Computed values

r2SCAN meta-GGA run on EuAsO2Cl [P21/m] finished: hole effective mass along b = 27 mₑ
r2SCAN meta-GGA run on CsLaSiO4 [P21/m] finished: hole effective mass along b = 3.4 mₑ, hole effective mass along a direction 15° from [101] = 17 mₑ, hole effective mass along a direction 3° from [10−1] = 40 mₑ